Computed values

## hexagonal ScMnGe (P-62m)
HSE06 results
calculated VBM–CBM gap: 0.00 eV

## orthorhombic TiTa$_{5}$W$_{6}$ (001) (Immm), thickness t = 6.8 Å
PBEsol results
calculated VBM–CBM gap: 0.00 eV

## tetragonal Ga$_{2}$BAs$_{3}$ (100) (I-4m2), thickness t = 5.6 Å
MS-PBEl results
calculated VBM–CBM gap: 0.00 eV

## ScClI2 (C2/m)
HISS results
calculated VBM–CBM gap: 3.56 eV

## hexagonal MgAl$_{2}$B$_{6}$ (10-10) (P6/mmm), thickness t = 9.1 Å
r2SCAN results
calculated VBM–CBM gap: 0.00 eV

## orthorhombic SrCaHgAs$_{2}$ (010) (Cmc2$_{1}$), thickness t = 17.0 Å
HSE06 results
calculated VBM–CBM gap: 0.71 eV

## Zr3Rh2NiGa3 (P-62m), (10-10) surface, 18.5 Å film
PBEsol results
calculated VBM–CBM gap: 0.00 eV

## rhombohedral TiCo$_{3}$ (0001) (R-3m), thickness t = 6.1 Å
PBEsol results
calculated VBM–CBM gap: 0.00 eV